1. Fe4PtPd intermetallic [F-43m]: r²SCAN K_0 187 GPa
2. Zr3Pt3ZnAl2 intermetallic [Amm2]: GGA-PBEsol K_0 165 GPa
3. Zn3Hg3Se4Te2 [Cm]: Stillinger-Weber (force field) K_0 59 GPa
4. FePtNi2 intermetallic [Pm]: EAM (force field) K_0 193 GPa
5. Hf2TiCrN4 [I-4m2]: GGA-PBEsol K_0 267 GPa
6. Fe2Pd3Au intermetallic [P4/mmm]: PET-OMat-S (machine-learned potential) K_0 149 GPa
7. InAl3P2Sb2 [C2]: GGA-PBEsol K_0 65 GPa
8. Y2Ag2ZrTiS8 [C2/m]: PET-OMat-S (machine-learned potential) K_0 62 GPa
9. CsRb2Ag3AsP [R3m]: GGA-PBEsol K_0 25 GPa
10. lutetium aluminum gallium carbide Lu2AlGaC2 [Pm]: r²SCAN K_0 115 GPa
11. Ge6TeSe5 [Cm]: SevenNet-0 (machine-learned potential) K_0 28 GPa
12. CsPbI2Br [Cmc2_1]: GGA-PBEsol K_0 16 GPa
13. AlB2-type ScZn2: GGA-PBEsol K_0 87 GPa
14. RbCdSbCl6 [P312]: LDA (remark: doubtful: it relaxed to a cell whose proportions differ from the given one's by over 8%) K_0 31 GPa
15. nickel tin antimonide Ni2SnSb [Pbcm]: PET-OMat-S (machine-learned potential) K_0 113 GPa
16. Ti5RuFe4 intermetallic [P4/mmm]: GGA-PBEsol K_0 215 GPa
17. rocksalt calcia: HSE K_0 115 GPa [experiment: bulk modulus = 114 GPa]
18. Cu4In3Bi intermetallic [Pmm2]: GGA-PBEsol K_0 84 GPa
19. Sc5GeS4 [I4/m]: PET-OMat-S (machine-learned potential) K_0 94 GPa
20. BaMnAlIn2 intermetallic [P4/mmm]: PET-OMat-S (machine-learned potential) K_0 48 GPa
21. Zr4SO3H4Br4 [R3m]: SevenNet-l3i5+D3(BJ) (machine-learned potential) K_0 36 GPa
22. Ba4Ru4As3P [I4mm]: r²SCAN K_0 34 GPa
23. MoCo5Pt6 [Immm]: PET-OMat-S (machine-learned potential) K_0 181 GPa
24. Ag2CdHg3Al2S8 [C2]: PET-OMat-S (machine-learned potential) K_0 46 GPa
25. HfZrAuAg intermetallic [P4mm]: GGA-PBEsol K_0 139 GPa
26. AgSnAsTe3 [P2_1/m]: PET-OMAD-S (machine-learned potential) K_0 32 GPa
27. palladium tin antimonide Pd2Sn4Sb [R-3m]: GGA-PBEsol K_0 81 GPa
28. Pd2Au3In8 intermetallic [Cmmm]: PET-OMat-S (machine-learned potential) K_0 68 GPa
29. FeSeS [P21/c]: PET-OMat-S (machine-learned potential) K_0 134 GPa
30. Ti4Pd4Zn intermetallic [I4/mmm]: PET-OMat-S (machine-learned potential) K_0 134 GPa
31. titanium chromium phosphide TiCrP [P-62m]: r²SCAN K_0 216 GPa
32. Mg4HgSeTe4 [I-4]: PET-OMat-S+D3(BJ) (machine-learned potential) K_0 40 GPa